Calculated properties

CuAlTe2 (space group I-42d), Ni substituting for Cu, 1 in 8
functional: r2SCAN meta-GGA
lattice constant a: 6.032 Å
lattice constant c: 12.00 Å
mean distance from the doped site to its 4 nearest neighbours: 2.530 Å
change in volume per atom: -0.410 %

triclinic SrV4O10 (space group P-1), Ru_V (site 3 of 4), site fraction 1/8
functional: r2SCAN meta-GGA
lattice constant a: 6.139 Å
lattice constant b: 7.386 Å
lattice constant c: 8.949 Å
mean distance from the doped site to its 5 nearest neighbours: 1.937 Å
change in volume per atom: 1.096 %

tetragonal Ti5MoRu4 (space group P4/mmm)
functional: r2SCAN meta-GGA
lattice constant a: 3.074 Å
lattice constant c: 15.54 Å
density: 8.363 g/cm³
mean distance to the nearest neighbour: 2.661 Å
shortest distance between two atoms: 2.641 Å

rhombohedral SrMgPdAg (space group R3m)
functional: r2SCAN meta-GGA
lattice constant a: 4.627 Å
lattice constant c: 15.93 Å
density: 5.502 g/cm³
mean distance to the nearest neighbour: 2.826 Å
shortest distance between two atoms: 2.695 Å

Sc2Ge (space group P4/nmm), Sn substituting for Ge, 1 in 8
functional: r2SCAN meta-GGA
lattice constant a: 4.098 Å
lattice constant c: 7.511 Å
mean distance from the doped site to its 9 nearest neighbours: 2.985 Å
change in volume per atom: 1.931 %

rhombohedral LuTlS2 (space group R-3m)
functional: HSE06 hybrid DFT
lattice constant a: 3.955 Å
lattice constant c: 22.59 Å
density: 7.216 g/cm³
mean distance to the nearest neighbour: 2.845 Å
shortest distance between two atoms: 2.712 Å
experimental value: a = 3.98, c = 22.59 Å (alpha-NaFeO2 type)

Hf4Ti3N7 (space group R3m)
functional: r2SCAN meta-GGA
lattice constant a: 3.129 Å
lattice constant c: 53.21 Å

ZrMo2 Laves phase
functional: r2SCAN meta-GGA
lattice constant a: 7.598 Å
experimental value: a = 7.596 Å (C15)

ε-FeSi (space group P213), Ti substituting for Fe, 12.5% Ti
functional: r2SCAN meta-GGA
lattice constant a: 4.470 Å
mean distance from the doped site to its 13 nearest neighbours: 2.572 Å
change in volume per atom: 4.626 %

rock-salt GaP (space group Fm-3m)
functional: r2SCAN meta-GGA
lattice constant a: 5.118 Å

rhombohedral Mg3Y2Cu (space group R-3m), Lu_Y, site fraction 1/8
functional: r2SCAN meta-GGA
lattice constant a: 5.840 Å
lattice constant c: 14.08 Å
mean distance from the doped site to its 16 nearest neighbours: 3.428 Å
change in volume per atom: -0.638 %

triclinic BaV2F12 (space group P1)
functional: r²SCAN+D3(BJ)
lattice constant a: 4.851 Å
lattice constant b: 5.267 Å
lattice constant c: 9.701 Å
density: 3.631 g/cm³
mean distance to the nearest neighbour: 1.840 Å
mean spacing of the layers: 9.415 Å